| compound | space group | theory | position of the strongest Raman peak [cm-1] | area percentage of the strongest Raman peak | Raman scattering efficiency of the most intense mode [×10⁻⁹ per cm per sr] | total Raman scattering efficiency [×10⁻⁹ per cm per sr] | average electronic dielectric constant |
|---|---|---|---|---|---|---|---|
| BaSi4O9 | P321 | r2SCAN | 593 | 13 | 11 | 90 | 2.86 |
| Ba3WO6 | C2/m | r2SCAN | 792 | 18 | 110 | 630 | 4.20 |